Computed values

r2SCAN meta-GGA run on trigonal PtAu2Zn7 (space group P3m1) finished: elastic stiffness C11 = 142 GPa, elastic stiffness C12 = 115 GPa, elastic stiffness C13 = 80.3 GPa, elastic stiffness C33 = 142 GPa, elastic stiffness C44 = 9.5 GPa, elastic stiffness C14 = -6.8 GPa
r²SCAN+U run on orthorhombic CsLuFeO3 (space group Cmcm) finished: modulus of the lutetium nuclear quadrupole coupling e²Qq/h = 1646 MHz, highest Lu NQR frequency = 341 MHz, Vzz at the Fe nucleus = 25.5 ×10²¹ V/m², iron electric field gradient (EFG) asymmetry parameter = 0.33
r²SCAN+rVV10 run on hexagonal CsY2InSe4 (space group P-6m2) finished: in-plane (ab) electron effective mass = 0.49 m_0, c-axis electron effective mass = 35 m_0
r2SCAN meta-GGA run on monoclinic Mg5Zn (space group Cm) finished: hyperbolic spectral bandwidth Δ(ħω) = 0.00 eV, mean interband ε″ (800–2500 nm) = 82
r2SCAN meta-GGA run on rhombohedral CaMgCu2 (space group R-3m) finished: density of states at the Fermi energy = 0.45 per eV per atom
r²SCAN+U run on trigonal Ba2YMn2F11 (space group P32) finished: Vzz at the Y nucleus = -9.32 ×10²¹ V/m², yttrium electric field gradient (EFG) asymmetry parameter = 0.39
r²SCAN+rVV10 run on monoclinic C13H10N2O (space group P21) finished: energy separation between the two highest valence bands = 0.00 eV
r2SCAN meta-GGA run on orthorhombic CaScAsO (space group Pmma) finished: 2p orbital population per O atom (occupied states) = 5.1, centroid of the occupied O 2p PDOS (E_VBM = 0) = -4.75 eV
r2SCAN meta-GGA run on tetragonal BaTiCuAs2 (space group I-4m2) finished: Cu–As nearest-neighbor distance = 2.51 angstrom, Ti–As nearest-neighbor distance = 2.51 angstrom, Ba–As nearest-neighbor distance = 3.47 angstrom
r²SCAN+rVV10 run on rhombohedral Fr3Rb5H8 (space group R-3m) finished: convex hull distance ΔE_hull = 11 meV per atom, calculated density = 3.98 g/cc, formation energy with SOC = -0.251 eV per atom
r2SCAN meta-GGA run on orthorhombic LiYb4AuO8 (space group Cmmm) finished: magnitude of ms(Yb) with SOC = 0.83 μB
r2SCAN meta-GGA run on tetragonal In2Ga (space group I4/mcm) finished: K0 = 46 GPa
r2SCAN meta-GGA run on orthorhombic PrRhO3 (space group Pnma) finished: ⟨V_Bader⟩(Pr) = 16.0 Å³, ⟨V_Bader⟩(Rh) = 11.7 Å³, ⟨V_Bader⟩(O) = 11.4 Å³
r²SCAN+SOC run on triclinic LiGaMo2O8 (space group P-1) finished: valence-band spin splitting Δv = 0.00 meV, valence-band spin-splitting strength αv = 0.00 eV Å, spin splitting ΔCB = 0.00 meV, spin-splitting strength α in the conduction band = 0.00 eV Å
r2SCAN meta-GGA run on La3Rh9P2 (space group P-3m1) finished: La 5d contribution to N(EF) in states per eV per La atom = 0.084, La 4f contribution to N(EF) in states per eV per La atom = 0.014, Rh 4d contribution to N(EF) in states per eV per Rh atom = 0.82, P 3p contribution to N(EF) in states per eV per P atom = 0.062
r2SCAN meta-GGA run on YCu2 (space group Imma) finished: ⟨V_Bader⟩(Y) = 15.8 Å³, ⟨V_Bader⟩(Cu) = 18.6 Å³